Computed values

In experiments on Si0.5Ge0.5 (alloy, amorphous), the optical gap is 1.45 eV (film, hydrogenated a-Si,Ge:H, about 50 at.% Ge, glow discharge, Tauc plot). mBJ predicts that ordered Si0.5Ge0.5 [No. 53] (-3% biaxial strain in the (001) plane) has a calculated largest eigenvalue gap in the neighborhood of the Fermi level of 0.626 eV and a calculated energy gap between occupied and unoccupied states of 0.626 eV.

DFT-PBE gives N substituting for O in YAlO3 [R-3c] (16.7% N) a M_tot per cell of 1 μ_B and a max. atomic spin moment ms of 0.519 μ_B.